DFT results

gaseous CdC13H31NP2Se2 in the saturated vapor over solid Cd2(C12H28NP2Se2)2(Me)2 (C12H28NP2Se2 has SMILES CC(C)P(=[Se])(N=P([Se-])(C(C)C)C(C)C)C(C)C), molecular solid crystallizing in P-1, primitive cell containing 1 formula unit / r2SCAN+rVV10//rev-vdW-DF2 (remark: the same calculation in rev-vdW-DF2 missed its lab check on differences between like compounds; melting and decomposition are ignored) / molar fraction at a saturation vapour pressure of 1 Torr 1
gaseous AlC4Cl2H10N in the saturated vapor over solid Al2(NHtBu)2Cl4, hypothetical molecular crystal isostructural with its gallium counterpart, space group P21/c, 2 formula units per primitive cell / PBE0-D4//rev-vdW-DF2 (remark: the same calculation in rev-vdW-DF2 missed its lab check on differences between like compounds; melting and decomposition are ignored; this method overstates metal-organics' vapor pressures, on average over tenfold; a very soft mode may overstate the entropy and pressure) / molar fraction at a saturation vapour pressure of 1 Torr 3e-14
gaseous ZrC10H27N3Si in the saturated vapor over solid Zr2(C6H15NSi)2(NMe2)4 (C6H15NSi has SMILES CC[Si]([N-2])(CC)CC), hypothetical molecular crystal isostructural with its titanium counterpart, space group P21/c, 2 formula units per primitive cell / PBE0-D4//rev-vdW-DF2 (remark: the same calculation in rev-vdW-DF2 missed its lab check on differences between like compounds; melting and decomposition are ignored; this method overstates metal-organics' vapor pressures, on average over tenfold) / molar fraction at a saturation vapour pressure of 1 Torr 2.3e-26
gaseous Ga2(C7H17N2O)2(Me)4 in the saturated vapor over solid Ga2(C7H17N2O)2(Me)4 (C7H17N2O has SMILES CN(C)CC([O-])CN(C)C), molecular crystal, space group P-1, 1 formula unit per primitive cell, hypothetical packing copied from the In analogue, an ordered model of a disordered crystal / rev-vdW-DF2 (remark: this method missed its lab check on differences between like compounds; melting and decomposition are ignored; this method overstates metal-organics' vapor pressures, on average over tenfold; this functional's sublimation energies depend on the pseudopotentials) / molar fraction at a saturation vapour pressure of 1 Torr 0.00090